First-principles data

Cd6Zn2Se5Te3 [P3m1, no. 156], +0.75% shear deformation between [0001] and [1-100]
functional: r2SCAN
calculated energy gap: 0.48 eV

NbAu2Co [P4/mmm, no. 123], at the lattice parameters of NbIr2Co
functional: HSE06
calculated energy gap: 0.00 eV

Mg4Sn2S3Te3 [P3m1, no. 156]
functional: HSE06
calculated energy gap: 0.38 eV

PdSn3 [Cmce, no. 64], biaxial ε∥ = +3%, (100) plane
functional: r2SCAN
calculated energy gap: 0.00 eV

TaCuSi [P63/mmc, no. 194], at the lattice parameters of HfCuSi
functional: HSE12s
calculated energy gap: 0.00 eV

Ba2Pt3CuSn4 [P-4m2, no. 115], uniaxially strained by +4.5% along [001]
functional: r²SCAN-L
calculated energy gap: 0.00 eV

CuIrSnSe4 [Imma, no. 74]
functional: HSE06
calculated energy gap: 0.92 eV

MoW3Te8 [Imm2, no. 44], +2% biaxial strain parallel to (010), zero out-of-plane strain
functional: r²SCAN+rVV10
calculated energy gap: 0.71 eV

Cd2GeTe4 [I-42m, no. 121]
functional: HSE06
calculated energy gap: 1.93 eV

C5H5Br2N [Pca21, no. 29], external pressure of 4.5 GPa
functional: vdW-DF-C09
calculated energy gap: 1.72 eV

InScN2 [P-3m1, no. 164], P-3m1-type order, 50% pairs of dissimilar atoms
functional: N12
calculated energy gap: 1.14 eV

C14H6Mn2O6 [P-1, no. 2]
functional: r²SCAN+rVV10
calculated energy gap: 2.72 eV

In2MnHf2S6 [C2/m, no. 12]
functional: HSE06
calculated energy gap: 0.88 eV

KAlO2 [Pbca], +0.8% biaxial strain in the (001) plane
functional: DD-r²SCANH
calculated energy gap: 8.14 eV

Hf2S3Te [C2/m, no. 12], uniaxially strained by -1% along [010]
functional: MS0
calculated energy gap: 0.00 eV

Sn3Si5C6Ge2 [P3m1, no. 156], +1.6% biaxial strain parallel to (0001), zero out-of-plane strain
functional: vdW-DF-cx
calculated energy gap: 0.00 eV

ZrSnSe2Te2 [P-3m1, no. 164], biaxial ε∥ = -3%, (0001) plane
functional: HSE06+D3(BJ)
calculated energy gap: 0.00 eV

Co2Nb3Ge4 [C2/m, no. 12], at the lattice parameters of Co2Hf3Ge4
functional: BEEF-vdW
calculated energy gap: 0.00 eV

Sc2HfIn [P4/mmm]
functional: WC
calculated energy gap: 0.00 eV

InGaAsSb [P4/mmm]
functional: HSE12
calculated energy gap: 0.00 eV

cubic potassium manganese chloride, biaxial ε∥ = -1%, (111) plane
functional: GW (G0W0@HSE06)
calculated energy gap: 6.68 eV

BeZnHg3Te5 [Pm, no. 6], biaxial ε∥ = -2%, (001) plane
functional: HSE06
calculated energy gap: 0.76 eV

BaLa2PbO6 [R-3]
functional: HSE06
calculated energy gap: 3.81 eV

Ag4In2Sn [R-3m]
functional: PBEsol
calculated energy gap: 0.00 eV

C16H6Cl2N4 [P21/c, no. 14], external pressure of 2 GPa
functional: RS-DDH
calculated energy gap: 2.53 eV

UIrGa5 [P4/mmm, no. 123], uniaxially strained by +1% along [100]
functional: PBEsol+SOC
calculated energy gap: 0.00 eV

C12H8N2O4 [P-1, no. 2], external pressure of 1 GPa
functional: HSEsol
calculated energy gap: 3.36 eV

C6Br4S4 [P21/c, no. 14]
functional: GW (G0W0@r²SCAN)
calculated energy gap: 3.05 eV

Rb4HfSe4 [I-42m, no. 121]
functional: HSE06
calculated energy gap: 3.00 eV

In7GaP5Sb3 [R3m, no. 160], at the lattice parameters of In7GaAs5Sb3
functional: HISS
calculated energy gap: 0.00 eV

rock-salt GaTe [Fm-3m], +1% uniaxial strain along [110]
functional: LDA
calculated energy gap: 0.00 eV
experimental value: unstrained GaTe (C2/m): band gap = 1.69 eV (298 K)

indium phosphate [P6222, no. 180]
functional: LAK
calculated energy gap: 3.69 eV
experimental value: InPO4 (orthorhombic, Cmcm): band gap = 4.5 eV